Compound, Symmetry, Functional, Bulk modulus [GPa]
ZnAgPO4, I-4, SevenNet-0 (machine-learned potential), 69
Cu2AgSbTe4, I-42m, DFT (PBEsol), 54